{"formula": "amorphous ternary oxide containing gallium and zinc in a mole ratio of 2 to 1", "case": "Ga atom (bonded to 4 O; 2.56 Å from the defect) at interstitial H (charge +1; as a hydroxyl; nearest metals Ga at 2.4 Å, Ga at 2.6 Å, Zn at 2.6 Å, Ga at 2.6 Å and Zn at 3.2 Å)", "xc": "DFT (r2SCAN)", "remark": "such values missed their lab check; a learned potential made the glass", "quadrupole interaction constant C_Q of the ⁷¹Ga nucleus [MHz]": -15.0, "ηQ": 0.58}
{"formula": "TaC", "sg": "Fm-3m", "case": "P trapped at a vacancy of C, P next to 6 Ta, including the vacancy's formation, P taken from P2 gas, removed C referred to the pure element", "xc": "PBEsol on rescaled r2SCAN geometries", "remark": "not checked against measurements", "E_sol (no ZPE) [eV]": 0.95, "zero-point-corrected dissolution energy (zero-point term from r²SCAN) [eV]": 1.01}
{"formula": "YF₃(010) surface with one added formula unit of YF₃", "case": "reaction Y(hfac)* + 2 F* → YF2(hfac)(g) at the added Y atom (originally bonded to 6 F), 1.66 nm² surface cell", "xc": "ωB97M-V//r2SCAN+rVV10", "remark": "not checked against measurements", "E_des(etch product) [eV]": 3.20}
{"formula": "(001)-oriented polar orthorhombic ZrO₂ (space group Pca2_1) between short-circuited (110)-oriented molybdenum electrodes", "case": "8 cation planes thick, bcc Mo strained to fit the film, abrupt single-domain model, polarization counted from cubic fluorite, with 1/2 O removed and 1/2 N added for each outermost cation at its top interface, polarized toward the top interface, planes counted from the interface that the polarization points away from", "xc": "r2SCAN+rVV10", "remark": "not checked against measurements", "mean QTAIM charge of the cations in cation plane 7 [e]": 2.66, "mean QTAIM charge of the cations in cation plane 8 [e]": 2.26}
{"formula": "complex between the products GaH₂F and HF of the gas-phase GaHF₂ + H₂ protolysis", "case": "S = 0", "xc": "ωB97X-D3(BJ)", "H-F bond distance (bond that forms during the reaction) [Å]": 0.98, "H-F Mayer bond order (bond formed by the reaction)": 0.81}
{"formula": "diffusion of hydrogen in bulk copper", "xc": "rev-vdW-DF2", "remark": "the same calculation in r2SCAN missed its lab check", "activation energy of diffusion, Ea, with any defect formation energy included [eV]": 0.32}
{"formula": "amorphous In-Ga-Zn-O (In:Ga:Zn = 2:1:3)", "case": "O atom (bonded to 1 In and 3 Zn; 3.53 Å from the defect) at interstitial H (charge +1; as a hydroxyl; nearest metals Zn at 2.2 Å, Zn at 2.4 Å, Zn at 2.4 Å, Zn at 2.5 Å and Zn at 3.2 Å)", "xc": "HSE06 on r2SCAN geometries", "remark": "such values missed their lab check; a learned potential made the glass; includes a lasting rearrangement of the glass", "¹⁷O NMR quadrupolar coupling parameter C_Q [MHz]": -1.57}
{"formula": "Fd-3m diamond containing 1.4×10²¹ cm⁻³ of substitutional Si (0.781% of all C sites)", "case": "regularly spaced neutral dopants, constrained to the pristine r2SCAN cell, no SO coupling", "xc": "LAK on r2SCAN geometries", "remark": "not checked against measurements", "free carriers per dopant in the host bands": 0.00}
{"formula": "pristine α-Al₂O₃(0001)", "case": "B atom (in BCl2; bonded to 2 Cl, and to O of the surface) of the adsorbed product of the step BCl3 → BCl2* + Cl*, surface coverage 0.73 nm⁻²", "xc": "PBEsol ΔSCF on r2SCAN+rVV10 geometries", "remark": "its lab check passed, but had no case like this; the product may have lower forms; less sure, as electrons probably drifted into a level that the hole pulls down", "binding energy Eb of the boron 1s level with respect to the vacuum level of the surface without adsorbates (calibrated to one measured line) [eV]": 199.55}
{"formula": "Ta₂O₅ (amorphous)", "case": "reaction Ta-O + HCl → Ta-Cl + H-O of one molecule with one Ta-O bond, single 1.89 Å bond picked for low TS energy, attacked Ta 5-fold coordinated by O, leaving O 2-fold coordinated by Ta, bond angle at that O 160°", "xc": "r2SCAN on r2SCAN+rVV10 geometries", "remark": "barely checked against measurements; a learned potential made the glass; probably about 0.2 eV too low, to judge by coupled cluster on molecules; the search is unsure in glasses with a metal; the attacked bond doesn't fully break; a higher saddle may lie on the way", "TS energy (relative to the isolated molecule and bare glass) [eV]": 0.66, "barrier height from the molecule's lowest-energy configuration adjacent to the bond [eV]": 0.24}
{"formula": "the aqueous cleavage of the Y-O bond of Y(OH)2(H2O)-OY(OH)2(H2O) (a cluster model of Y2O3) by HF2⁻", "case": "3 further explicit waters, etchant at 1 mol/L, a path on which the metal first binds the new group", "xc": "ωB97M-V/SMD//B3LYP-D4", "remark": "this method missed its lab check; the metal has fewer neighbors than in many solids, so may react far more easily than its film; the metal may hold too few waters; ωB97M-V's barriers on metals are below measured ones; forms with a further bridge, which can be much lower, were left out", "implicit solvation term in ΔG‡ (25 °C) [kJ mol⁻¹]": -25.6, "ZPE correction to the activation free energy at 25 °C [kJ mol⁻¹]": -4.7, "thermal enthalpy contribution to the Gibbs free energy of activation at 25 °C [kJ mol⁻¹]": -2.5, "entropic component of the activation free energy (−TΔS, 25 °C) [kJ mol⁻¹]": 2.8}
{"formula": "bond-breaking step BH₃* → BH₂* + H* on chlorine-precovered iridium (111), 7.8 Cl nm⁻²", "case": "surface cell area 1.03 nm²", "xc": "harmonic transition-state theory on rev-vdW-DF2", "remark": "this method missed its lab check on clean surfaces' barriers; the search may have missed a lower arrangement of the layer; any barrier to entering the layer is left out; the saddle is mainly another motion than the bond's breaking; further bonds break past the saddle", "log10 of the unblocked reaction probability per gas-surface encounter at 300 °C (no blocking by the layer)": 0.0}
{"formula": "Si₃H₈* ⟶ SiH₃SiH₂* + SiH₃* on Co/Si-terminated CoSi(100) with an Cl areal density of 8.5 atoms per nm²", "case": "surface cell area 1.17 nm²", "xc": "harmonic transition-state theory on rev-vdW-DF2", "remark": "this method missed its lab check on clean surfaces' barriers; the surface itself rearranges; it may split as it lands; no saddle, and the path may rise further", "log10 kf(200 °C) in s⁻¹": -14.8, "log10 kf(300 °C) in s⁻¹": -9.8, "log10 kf(400 °C) in s⁻¹": -6.2}
{"formula": "amorphous ternary oxide containing indium and gallium in a mole ratio of 1 to 2", "case": "Ga atom (bonded to 5 O at 1.85 to 2.10 Å), non-defective cell, melt-quench realization 7", "xc": "DFT (r2SCAN)", "remark": "such values missed their lab check; a learned potential made the glass", "quadrupole interaction constant C_Q of the ⁷¹Ga nucleus [MHz]": -28.2, "ηQ": 0.18}
{"formula": "O at the Σ75 (3 4̄ 0)/(2 1̄1 10) 52.2° asymmetric GB in CsCl-type NiAl", "case": "lowest-energy solute arrangement identified, 1.63 per nm²", "xc": "DFT (PBEsol)", "remark": "not checked against measurements; the solute changed the boundary's structure; counted from an added atom in the bulk, though it's lower there on a host's site; a lower structure may exist; may depend on the cell's size", "segregation energy from an interstitial site in bulk NiAl (negative if bound) (mean per solute atom) [eV]": -2.45}
{"formula": "tungsten (W)", "sg": "No. 223", "case": "one carbon atom captured by a single vacancy, energetically preferred W site, 6 W in the coordination shell of C", "xc": "DFT (r2SCAN)", "remark": "rough, from a coarse k-mesh", "relaxation volume [Å^3]": -5.2}